Computed values

NbFe2Si (space group Fm-3m) by SevenNet-0 (machine-learned potential) => formation energy from the elements -0.46 eV atom⁻¹
VNiGa (space group P6_3/mmc) by PET-OMat-S (machine-learned potential) => formation energy from the elements -0.29 eV atom⁻¹
Hf4NiSb (space group P4/mcc) by HSE06 => formation energy from the elements -0.36 eV atom⁻¹
Al2LiAgO4 (space group P-6m2) by PBEsol => formation energy from the elements -2.34 eV atom⁻¹
InB3N3P (space group Imm2) by r²SCAN+D3(BJ) => formation energy from the elements -0.33 eV atom⁻¹
TlRhS2 (space group R3m) by r²SCAN+rVV10 (remark: doubtful: it includes the strain energy of another functional's geometry) => formation energy from the elements -0.59 eV atom⁻¹
CsRbCa2As2 (space group P4mm) by PET-OMat-S (machine-learned potential) => formation energy from the elements -0.85 eV atom⁻¹
VWB4 (space group Pmmm) by r2SCAN => formation energy from the elements -0.42 eV atom⁻¹
Ti3Ir2PdZnIn2 (space group Amm2) by r2SCAN => formation energy from the elements -0.62 eV atom⁻¹
Rb2KAg3Sb2 (space group R-3m) by r2SCAN => formation energy from the elements -0.41 eV atom⁻¹
Ni5TlP (space group P4/mmm) by PBEsol => formation energy from the elements -0.22 eV atom⁻¹
Sc4BiTeSeS (space group P2/m) by BEEF-vdW (remark: doubtful: it includes the strain energy of another functional's geometry) => formation energy from the elements -1.26 eV atom⁻¹
HfPdAs (space group P-62m) by HSE06 (remark: doubtful: it includes the strain energy of another functional's geometry) => formation energy from the elements -0.98 eV atom⁻¹
Sn3Cd3S2Te4 (space group Pm) by PBEsol => formation energy from the elements -0.32 eV atom⁻¹
Ti3C (space group Pnma) by r2SCAN => formation energy from the elements -0.48 eV atom⁻¹
Y4AsP2Sb (space group Imma), Imma order with 62% unlike pairs by PBEsol => formation energy from the elements -1.46 eV atom⁻¹